First-principles data

When the dissociation of gaseous Rh(OAc)₂ into Rh(OAc) and OAc is calculated with PBE0-D3(BJ)//ωB97X-D3(BJ) (remark: not checked against measurements), the bond dissociation energy at 0 K is 3.91 eV.

When Cl atom loss from gaseous SiHF₂Cl to form SiHF₂ is calculated with PBE0-D3(BJ)//ωB97X-D3(BJ) (remark: not checked against measurements), the bond dissociation energy at 0 K is 4.89 eV.

When the dissociation of gaseous TeCl(SH) into TeCl and SH is calculated with B2GP-PLYP-D3(BJ)//ωB97X-D3(BJ) (remark: not checked against measurements), the bond dissociation energy at 0 K is 2.18 eV.

We ran B2GP-PLYP-D3(BJ)//ωB97X-D3(BJ) on the dissociation of gaseous La(OH)₂ into La(OH) and OH (remark: not checked against measurements) and found that its bond dissociation energy at 0 K is 5.17 eV.

We ran PBE0-D3(BJ)//ωB97X-D3(BJ) on the gas-phase dissociation Ti(NMe2)2(OH)2 → Ti(NMe2)(OH)2 + NMe2 (remark: not checked against measurements) and found that its bond dissociation energy at 0 K is 2.96 eV.

We ran ωB97M-V//ωB97X-D3(BJ) on the gas-phase dissociation Et2S → CH3CHSCH2CH3 + H (parent molecule: diethyl sulfide) (remark: not checked against measurements) and found that its bond dissociation energy at 0 K is 3.89 eV.

When I atom loss from gaseous CoI(CO) to form Co(CO) is calculated with B2GP-PLYP-D3(BJ)//ωB97X-D3(BJ) (remark: not checked against measurements), the bond dissociation energy at 0 K is 3.73 eV.

When the dissociation of gaseous Mo(CO)(NO) into Mo(CO) and NO is calculated with PBE0-D3(BJ)//ωB97X-D3(BJ) (remark: not checked against measurements; a ground state's spin is unsure), the bond dissociation energy at 0 K is 2.89 eV.

When the gas-phase dissociation CoOCl → CoO + Cl is calculated with CCSD(T)//ωB97X-D3(BJ) (remark: not checked against measurements; some of this molecule's thresholds have a large triples correction), the bond dissociation energy at 0 K is 4.03 eV.

When H atom loss from gaseous MnH(CO)₄ to form Mn(CO)₄ is calculated with PBE0-D3(BJ)//ωB97X-D3(BJ) (remark: not checked against measurements; a ground state's spin is unsure), the bond dissociation energy at 0 K is 2.57 eV.

We ran r²SCAN-D4//ωB97X-D3(BJ) on Cl atom loss from gaseous GaCl₂(AsH₃) to form GaCl(AsH₃) (remark: not checked against measurements) and found that its bond dissociation energy at 0 K is 2.51 eV.

When the gas-phase dissociation CHFI → CHF + I is calculated with CCSD(T)//ωB97X-D3(BJ) (remark: not checked against measurements), the bond dissociation energy at 0 K is 2.01 eV.

We ran CCSD(T)//ωB97X-D3(BJ) on F atom loss from gaseous WH₂F to form WH₂ (remark: not checked against measurements) and found that its bond dissociation energy at 0 K is 5.79 eV.

When Cl atom loss from gaseous TaCl₂Br₂ to form TaClBr₂ is calculated with PBE0-D3(BJ)//ωB97X-D3(BJ) (remark: not checked against measurements; a ground state's spin is unsure), the bond dissociation energy at 0 K is 4.46 eV.

When the gas-phase dissociation Ru(CO)4(SMe2) → Ru(CO)4 + Me2S is calculated with r²SCAN-D4//ωB97X-D3(BJ) (remark: not checked against measurements), the bond dissociation energy at 0 K is 1.18 eV.

When the gas-phase dissociation BMe(NEtMe) → BMe + NEtMe is calculated with CCSD(T)//ωB97X-D3(BJ) (remark: not checked against measurements), the bond dissociation energy at 0 K is 4.03 eV.